I adlayer on PtSi(011) with Si termination, indexed with b < a < c, 1.58 nm² surface supercell; r2SCAN+rVV10//rev-vdW-DF2 (remark: not checked against measurements; lies above a mixture of thinner and denser layers in rev-vdW-DF2); average formation energy per adsorbate with respect to I2 gas, 8.9 adsorbates/nm²: -1.01 eV
adsorbate layer of (CH3)3CN on Mo3Si(110) with Si termination, 2.03 nm² surface supercell; optB88-vdW//rev-vdW-DF2 (remark: not checked against measurements); Ē_f per adsorbate (θ = 3.4 nm⁻², zero of energy: CH4(g), NH3(g), H2(g)): 2.02 eV; Ē_f per adsorbate (θ = 3.9 nm⁻², zero of energy: CH4(g), NH3(g), H2(g)): 2.28 eV
an adlayer of atomic C on N-terminated ε-TaN(10-11), 1.12 nm² cell; RPBE//rev-vdW-DF2 (remark: not checked against measurements; the surface itself rearranges; lies above a mixture of thinner and denser layers in rev-vdW-DF2); average formation energy per adsorbate at a coverage of 7.1 nm⁻², relative to gas-phase CH4 and H2: 3.06 eV
layer of surface-bound CHC on (021)-oriented ZrSi2 with silicon termination (unit cell with c < a < b), 0.92 nm² surface supercell; rev-vdW-DF2 (remark: not checked against measurements); average formation energy per adsorbate at a coverage of 1.1 nm⁻², relative to gas-phase CH4 and H2: 2.72 eV; average formation energy per adsorbate at a coverage of 2.2 nm⁻², relative to gas-phase CH4 and H2: 2.74 eV; average formation energy per adsorbate at a coverage of 3.3 nm⁻², relative to gas-phase CH4 and H2: 2.75 eV; average formation energy per adsorbate at a coverage of 5.5 nm⁻², relative to gas-phase CH4 and H2: 2.91 eV; average formation energy per adsorbate at a coverage of 6.6 nm⁻², relative to gas-phase CH4 and H2: 2.93 eV
CN on NiSi(111) with mixed Ni/Si termination, 1.16 nm² surface supercell; RPBE//rev-vdW-DF2 (remark: not checked against measurements; the surface itself rearranges); Ē_f per adsorbate (θ = 8.6 nm⁻², zero of energy: CH4(g), NH3(g), H2(g)): 3.17 eV; Ē_f per adsorbate (θ = 10.4 nm⁻², zero of energy: CH4(g), NH3(g), H2(g)): 3.44 eV
surface-bound SiF on the (111) facet of iridium, 1.03 nm² surface supercell; rev-vdW-DF2; Ē_f per adsorbate (θ = 1.0 nm⁻², zero of energy: HF(g), SiH4(g), H2(g)): -3.32 eV; Ē_f per adsorbate (θ = 3.9 nm⁻², zero of energy: HF(g), SiH4(g), H2(g)): -3.23 eV; Ē_f per adsorbate (θ = 5.8 nm⁻², zero of energy: HF(g), SiH4(g), H2(g)): -3.15 eV; Ē_f per adsorbate (θ = 7.8 nm⁻², zero of energy: HF(g), SiH4(g), H2(g)): -3.00 eV; Ē_f per adsorbate (θ = 9.7 nm⁻², zero of energy: HF(g), SiH4(g), H2(g)): -2.80 eV; Ē_f per adsorbate (θ = 10.7 nm⁻², zero of energy: HF(g), SiH4(g), H2(g)): -2.63 eV
Ru(10-11) surface with a cyclopentadienyl adlayer, 1.59 nm² surface supercell; r2SCAN+rVV10//rev-vdW-DF2 (remark: not checked against measurements; a forced packing, past saturation); average formation energy per adsorbate at a coverage of 4.4 nm⁻², relative to gas-phase CH4 and H2: 5.07 eV
H adatom layer on the (111) face of copper, 0.9 nm² surface supercell; RPBE//rev-vdW-DF2; average formation energy per adsorbate with respect to H2 gas, 15.5 adsorbates/nm²: -0.02 eV; average formation energy per adsorbate with respect to H2 gas, 17.7 adsorbates/nm²: 0.02 eV
surface-bound SiF on the (321) facet of molybdenum, 1.11 nm² surface supercell; rev-vdW-DF2; Ē_f per adsorbate (θ = 0.9 nm⁻², zero of energy: HF(g), SiH4(g), H2(g)): -3.01 eV; Ē_f per adsorbate (θ = 3.6 nm⁻², zero of energy: HF(g), SiH4(g), H2(g)): -2.89 eV; Ē_f per adsorbate (θ = 5.4 nm⁻², zero of energy: HF(g), SiH4(g), H2(g)): -2.79 eV; Ē_f per adsorbate (θ = 7.2 nm⁻², zero of energy: HF(g), SiH4(g), H2(g)): -2.67 eV; Ē_f per adsorbate (θ = 9.0 nm⁻², zero of energy: HF(g), SiH4(g), H2(g)): -2.58 eV; Ē_f per adsorbate (θ = 10.8 nm⁻², zero of energy: HF(g), SiH4(g), H2(g)): -2.49 eV
layer of adsorbed NH2 on Si/Ti-terminated C54-phase TiSi2(131) (lattice parameters a < b < c), 1.11 nm² surface supercell; optB88-vdW//rev-vdW-DF2 (remark: not checked against measurements; the surface itself rearranges); average formation energy per adsorbate at a coverage of 11.8 nm⁻², relative to gas-phase NH3 and H2: -0.54 eV
CHC on TiN(100) with mixed N/Ti termination, 1.07 nm² surface supercell; r2SCAN+rVV10//rev-vdW-DF2 (remark: not checked against measurements; at best metastable in rev-vdW-DF2; a forced packing, past saturation); average formation energy per adsorbate at a coverage of 11.2 nm⁻², relative to gas-phase CH4 and H2: 5.22 eV
NH2 adsorbed on Si-terminated tetragonal MoSi2(112), 1.24 nm² surface supercell; optB88-vdW//rev-vdW-DF2 (remark: not checked against measurements; the surface itself rearranges; at best metastable in rev-vdW-DF2); average formation energy per adsorbate at a coverage of 16.9 nm⁻², relative to gas-phase NH3 and H2: -0.14 eV; average formation energy per adsorbate at a coverage of 17.7 nm⁻², relative to gas-phase NH3 and H2: -0.04 eV
adlayer of acac on Si-terminated NiSi2(111), 1.54 nm² cell, acac: acetylacetonate; optB88-vdW//rev-vdW-DF2 (remark: not checked against measurements; lies above a mixture of thinner and denser layers in rev-vdW-DF2); Ē_f per adsorbate (θ = 3.3 nm⁻², zero of energy: CH4(g), H2O(g), H2(g)): 4.02 eV
NH2(ads) on θ-phase CuAl2(001), Al termination, 1.46 nm² surface supercell; rev-vdW-DF2 (remark: not checked against measurements; the surface itself rearranges; at best metastable in rev-vdW-DF2; lies above a mixture of thinner and denser layers in rev-vdW-DF2; may be far too high, as forms that rebuild the surface were set aside); average formation energy per adsorbate at a coverage of 12.3 nm⁻², relative to gas-phase NH3 and H2: -0.74 eV; average formation energy per adsorbate at a coverage of 13.7 nm⁻², relative to gas-phase NH3 and H2: -0.63 eV
adlayer of dmap on Al/Ni-terminated NiAl(110), 0.94 nm² cell, dmap: 1-dimethylamino-2-propoxide; rev-vdW-DF2 (remark: not checked against measurements; the surface itself rearranges; a forced packing, past saturation); integral formation energy per adsorbate at 5.3 nm⁻² coverage, vs. CH4(g), H2O(g), NH3(g) and H2(g): 4.40 eV
an adlayer of MeCp on Hf/N-terminated HfN(100), 1.03 nm² cell; r2SCAN+rVV10//rev-vdW-DF2 (remark: not checked against measurements; the program warned about an electronic state); average formation energy per adsorbate at a coverage of 2.9 nm⁻², relative to gas-phase CH4 and H2: 5.34 eV; average formation energy per adsorbate at a coverage of 3.9 nm⁻², relative to gas-phase CH4 and H2: 5.59 eV
surface-bound Al(CH3) on the (111) facet of nickel, 0.85 nm² surface supercell; RPBE//rev-vdW-DF2 (remark: not checked against measurements; the surface itself rearranges; at best metastable in rev-vdW-DF2); adsorbate formation energy averaged over the layer, 13.0 nm⁻², with chemical potentials set by Al(s), CH4(g) and H2(g): 0.86 eV
adlayer of atomic Ni on Ni-terminated δ-Ni2Si(100) (axes b < a < c), 1.05 nm² surface supercell; rev-vdW-DF2 (remark: not checked against measurements; the program warned about an electronic state); integral formation energy per adsorbate at 3.8 nm⁻², Ni(s) reference: 0.06 eV
N(CH3)2 on Ti5Si3(0001) with mixed Si/Ti termination, 1.44 nm² surface supercell; rev-vdW-DF2 (remark: not checked against measurements; the program warned about an electronic state); Ē_f per adsorbate (θ = 0.7 nm⁻², zero of energy: CH4(g), NH3(g), H2(g)): 0.19 eV; Ē_f per adsorbate (θ = 1.4 nm⁻², zero of energy: CH4(g), NH3(g), H2(g)): 0.20 eV; Ē_f per adsorbate (θ = 2.1 nm⁻², zero of energy: CH4(g), NH3(g), H2(g)): 0.27 eV; Ē_f per adsorbate (θ = 2.8 nm⁻², zero of energy: CH4(g), NH3(g), H2(g)): 0.44 eV; Ē_f per adsorbate (θ = 3.5 nm⁻², zero of energy: CH4(g), NH3(g), H2(g)): 0.57 eV; Ē_f per adsorbate (θ = 5.6 nm⁻², zero of energy: CH4(g), NH3(g), H2(g)): 1.20 eV
Si adatom layer on the (111) face of rhodium, 1.01 nm² surface supercell; optB88-vdW//rev-vdW-DF2; average formation energy per adsorbate at a coverage of 13.9 nm⁻², relative to gas-phase SiH4 and H2: -0.91 eV; average formation energy per adsorbate at a coverage of 15.9 nm⁻², relative to gas-phase SiH4 and H2: -0.74 eV
adsorbate layer of SiH on Mo5Si3(110) with Si termination, 1.01 nm² surface supercell; optB88-vdW//rev-vdW-DF2 (remark: not checked against measurements; at best metastable in rev-vdW-DF2); average formation energy per adsorbate at a coverage of 17.9 nm⁻², relative to gas-phase SiH4 and H2: 0.38 eV
N(CH3)2* adlayer on HfSi(210) (Si termination, b < c < a), 1.07 nm² surface supercell; RPBE//rev-vdW-DF2 (remark: not checked against measurements; the surface itself rearranges); Ē_f per adsorbate (θ = 6.5 nm⁻², zero of energy: CH4(g), NH3(g), H2(g)): 3.29 eV
C adatom layer on the (110) face of tungsten, 1.14 nm² surface supercell; r2SCAN+rVV10//rev-vdW-DF2 (remark: lies above a mixture of thinner and denser layers in rev-vdW-DF2); average formation energy per adsorbate at a coverage of 5.3 nm⁻², relative to gas-phase CH4 and H2: 0.81 eV
O-covered NbSi2(10-12) surface with Si termination (atomic O adlayer), 1.53 nm² surface supercell; rev-vdW-DF2 (remark: not checked against measurements; the surface itself rearranges; may be far too high, as forms that rebuild the surface were set aside); average formation energy per adsorbate with respect to O2 gas, 18.2 adsorbates/nm²: -3.65 eV; average formation energy per adsorbate with respect to O2 gas, 20.9 adsorbates/nm²: -3.58 eV
adlayer of atomic Ru on Ru/Si-terminated CsCl-type RuSi(110), 0.97 nm² surface supercell; optB88-vdW//rev-vdW-DF2 (remark: not checked against measurements; lies above a mixture of thinner and denser layers in rev-vdW-DF2; the program warned about an electronic state); integral formation energy per adsorbate at 8.2 nm⁻², Ru(s) reference: 1.12 eV; integral formation energy per adsorbate at 14.4 nm⁻², Ru(s) reference: 0.81 eV
Ir adlayer on IrSi(011) with Si termination, indexed with b < a < c, 1.57 nm² surface supercell; rev-vdW-DF2 (remark: not checked against measurements; at best metastable in rev-vdW-DF2; lies above a mixture of thinner and denser layers in rev-vdW-DF2; may be far too high, as forms that rebuild the surface were set aside); integral formation energy per adsorbate at 15.3 nm⁻², Ir(s) reference: 0.57 eV
surface-bound Al(CH3) on the (111) facet of platinum, 1.29 nm² surface supercell; RPBE//rev-vdW-DF2 (remark: not checked against measurements; the surface itself rearranges; a forced packing, past saturation); adsorbate formation energy averaged over the layer, 10.9 nm⁻², with chemical potentials set by Al(s), CH4(g) and H2(g): -0.26 eV
F-covered RuAl(100) surface with Al termination (atomic F adlayer), 1.07 nm² surface supercell; RPBE//rev-vdW-DF2 (remark: not checked against measurements; the surface itself rearranges); average formation energy per adsorbate with respect to F2 gas, 11.2 adsorbates/nm²: -4.03 eV; average formation energy per adsorbate with respect to F2 gas, 13.0 adsorbates/nm²: -3.94 eV; average formation energy per adsorbate with respect to F2 gas, 14.9 adsorbates/nm²: -3.82 eV
C-covered Al3Ti(110) surface with Al termination (atomic C adlayer), 1.4 nm² surface supercell; r2SCAN+rVV10//rev-vdW-DF2 (remark: not checked against measurements; the surface itself rearranges; at best metastable in rev-vdW-DF2; lies above a mixture of thinner and denser layers in rev-vdW-DF2); average formation energy per adsorbate at a coverage of 6.4 nm⁻², relative to gas-phase CH4 and H2: 2.13 eV
atomic phosphorus adsorbed as a layer on Co/Si-terminated CoSi2(110), 1.21 nm² surface supercell; r2SCAN+rVV10//rev-vdW-DF2 (remark: not checked against measurements; lies above a mixture of thinner and denser layers in rev-vdW-DF2); average formation energy per adsorbate at a coverage of 7.4 nm⁻², relative to gas-phase PH3 and H2: -0.87 eV
atomic O adsorbed on Al-terminated γ-TiAl(110), 1.37 nm² surface supercell; RPBE//rev-vdW-DF2 (remark: not checked against measurements; lies above a mixture of thinner and denser layers in rev-vdW-DF2); average formation energy per adsorbate with respect to O2 gas, 2.2 adsorbates/nm²: -3.93 eV; average formation energy per adsorbate with respect to O2 gas, 4.4 adsorbates/nm²: -3.90 eV
adsorbed Cl atoms on the Si-terminated RhSi(011) facet, MnP prototype, axis order b < a < c, 1.58 nm² surface supercell; optB88-vdW//rev-vdW-DF2 (remark: not checked against measurements; the surface itself rearranges; at best metastable in rev-vdW-DF2; may be far too high, as forms that rebuild the surface were set aside); average formation energy per adsorbate with respect to Cl2 gas, 10.7 adsorbates/nm²: -1.69 eV; average formation energy per adsorbate with respect to Cl2 gas, 11.4 adsorbates/nm²: -1.49 eV